DFT results

We ran DFT (LDA) on a (110) slab of AuMg$_2$Sn in P4/mmm (13.8 Å thick) and found that its calculated band gap E$_g$ is 0.00 eV.

We ran DFT-PBEsol on a (110) slab of CuMoNi$_2$ in P4/mmm (7.3 Å thick) (remark: doubtful) and found that its DOS near E$_F$ (about ±0.2 eV) is 0.887 states/eV per atom.

When the (010) surface of CdS in Pmmn (6.4 Å film) is calculated with DFT-r2SCAN, the electron affinity χ is 4.02 eV. In the lab, CdS (P63mc) shows an electron affinity of 4.5 eV.

When Cd$_2$K$_2$Rb$_2$SiSn in Amm2 is calculated with PET-OMat-S (machine-learned potential), the bulk modulus B$_0$ is 13 GPa.

We ran PET-OMat-S (machine-learned potential) on MgRhSb in F$\bar{4}$3m and found that its formation energy per atom is -0.51 eV/atom.

We ran DFT-HSE06 on a (100) slab of AlIr$_2$TiY in I$\bar{4}$m2 (4.0 Å thick) (remark: doubtful: it includes the strain energy of another functional's geometry) and found that its E$_{surf}$ is 1.75 J m-2.

When ZrMn6GaGe5 in P-6m2 is calculated with DFT-r2SCAN, the a is 5.096 angstrom and the c lattice constant is 8.211 angstrom.

We ran DFT-HSE06 on a (010) slab of N$_3$WY in Ama2 (21.7 Å thick) and found that its electron affinity χ is 3.01 eV.

When a neutral Br vacancy defect (site 1 of 2) in BrCl$_3$Sb in P1 (periodic cell with 30 atoms) is calculated with rMS-RPBEl, the net spin magnetisation per cell is 0.999 Bohr magnetons and the maximum site-projected spin moment is 0.215 Bohr magnetons.

When BiO$_5$PPb in P$\bar{1}$ is calculated with BLYP, the calculated band gap E$_g$ is 3.52 eV.

We ran DFT (LDA) on I$_6$LiNaRe in P312 (remark: not the ground state; doubtful: the gap is so narrow that the bands may be inverted) and found that its average electron effective mass is 0.79 m₀.

When a neutral Zr vacancy (15-fold site) in Zr10FeSb5 in C2 (32-atom cell, from the pure elements) is calculated with DFT-PBEsol, the defect formation energy is 2.40 eV.

We ran r2SCAN+SOC on a neutral Ru vacancy defect in P$_2$Ru$_2$Sc in I4/mmm (periodic cell with 25 atoms) and found that its DOS near E$_F$ (about ±0.4 eV) is 0.401 states/eV per atom.

We ran HSEsol on a (001) slab of AgBS$_2$ in C2/c (6.9 Å thick) and found that its ionisation energy is 6.79 eV.

When Ac$_4$GeI$_4$Si in P2/m is calculated with rev-vdW-DF2, the formation energy referenced to the R$\bar{3}$m phases of Ac$_2$GeI$_2$ and Ac$_2$SiI$_2$ is -0.008 meV atom⁻¹.

When AsF$_2$PSr$_2$ in Pm is calculated with DFT-PBEsol (remark: doubtful: it relaxed to a cell whose proportions differ from the given one's by over 8%), the mean atomic volume is 19.4 Å3/atom.

We ran DFT-HSE06 on a (11$\bar{2}$0) slab of ordered Cd$_{0.75}$Zn$_{0.25}$S in R3m (6.0 Å thick) and found that its electron affinity χ is 3.66 eV.

We ran DFT-PBEsol on a neutral Rh vacancy defect (site 1 of 3) in AlGe$_3$La$_2$Rh$_4$ in P$\bar{4}$m2 (relative to the pure elements, supercell of 30 atoms) and found that its defect formation energy is 1.96 eV.

We ran DFT-PBEsol on Cu at the Si position in Hf$_5$Si$_3$ in P6$_3$/mcm (1/12 substitution) and found that its DOS near E$_F$ (about ±0.4 eV) is 0.520 states/eV per atom.

When NaCu4S4 in P-3m1 is calculated with DFT-r2SCAN, the DOS near E$_F$ (about ±0.2 eV) is 0.249 states/eV per atom.

We ran HSEsol on the (010) surface of Y3Sc2InN6 in Cmmm (21.3 Å film) and found that its calculated direct band gap is 1.298 eV.

When a neutral Mg-on-In antisite in Mg2InN in R-3m (28-atom cell) is calculated with optB88-vdW, the DOS near E$_F$ (about ±0.4 eV) is 0.243 states/eV per atom.

When the (110) surface of In5Sn6 in C2/m (16.2 Å film) is calculated with DFT-PBEsol, the average nearest-neighbor distance ⟨d$_{NN}$⟩ is 3.013 angstrom, the distance between the top and bottom atomic planes of the slab is 14.50 angstrom and the minimum interatomic distance is 2.946 angstrom.

We ran DFT-HSE06 on OSc$_3$Zr in Cm and found that its formation energy per atom is -1.22 eV/atom.